Simulation summary

GaAu (space group P4/nmm, #129) / DFT (LDA) / near-Fermi-level density of states (DOS, window half-width ≈ 0.2 eV) 0.289 states/eV per atom
marcasite FeS2 (space group Pnnm), +1.5% uniaxial strain along [001] / hybrid DFT (HSE06) / computed band-gap energy 2.19 eV